Calculated properties

trigonal Ge2Sn3S2Se8 in P3m1 was studied in HSE06+D3, where its volume equals 24.5 Å³ per atom. tetragonal CuNiCo5 in I4mm was studied in DFT-r2SCAN, where its volume equals 10.9 Å³ per atom. rhombohedral AgNi2RhMg4 in R-3m was studied in SevenNet-0 (machine-learned potential), where its volume equals 15.5 Å³ per atom. Within SevenNet-0 (machine-learned potential), VMn3Se6 in R-3 (-1.6% biaxial strain in the (0001) plane) is found to have a volume of 20.4 Å³ per atom.